DFT results

tungsten substituting for gallium together with added hydrogen near the amorphous HfO2/amorphous InGaZnO4 interface, a-InGaZnO4 side of interface 1, d = 6.1 Å / r2SCAN (remark: one site in one model; shallow levels aren't counted; includes a wider rearrangement of the stack) / thermodynamically stable charge state for all Fermi levels in the gap of amorphous InGaZnO4 4 e
W_Ga near the a-Al2O3/a-InGaZnO4 interface, a-InGaZnO4 side of interface 2, d = 2.6 Å / HSE06 (remark: one site in one model; shallow levels aren't counted; includes a wider rearrangement of the stack) / thermodynamically stable charge state for all Fermi levels in the gap of amorphous InGaZnO4 3 e